Simulation summary

crystal, space group, method, length of lattice vector a [angstrom], unit-cell parameter c [angstrom], ρ [g/cc], avg. NN distance r_NN [angstrom]
PbCdSe2, R-3m, PBE, 4.229, 20.66, 7.435, 2.941